Computed values

formula	symmetry	method	result
Al2BiSb	I-42d	r2SCAN+rVV10	volume 30.5 Å³/atom
Sc5Ni3	P4/ncc	r2SCAN meta-GGA	crystal density 4.56 g/cm3; energy of cohesion 4.59 eV atom⁻¹; density of states at the Fermi level 0.775 per eV per atom